formula & space group & case & method & remark & result \\
\hline
Ga2Al2B3As7 & I-4m2 & at 2.5 GPa & r2SCAN+rVV10 & - & average volume per atom 18.1 Å^3/atom \\
Pb4SSe2Te & R3m & +0.5% biaxial strain in the (0001) plane & DFT-LDA & doubtful & hole effective mass (harmonic mean over directions) 0.119 m_e \\